C2H6O (space group Pc); r²SCAN+rVV10; mean phonon frequency (C) 751 cm-1; mean phonon frequency (H) 1669 cm-1; mean phonon frequency (O) 446 cm-1